First-principles data

PbSnAs<sub>2</sub> (No. 122), constrained to the CdSnAs<sub>2</sub> lattice by HSE => DOS near E<sub>F</sub> (about ±0.2 eV) 0.188 states/eV per atom
In<sub>3</sub>GaN<sub>2</sub>SbP (No. 8) by r²SCAN => DOS near E<sub>F</sub> (about ±0.2 eV) 0.091 states/eV per atom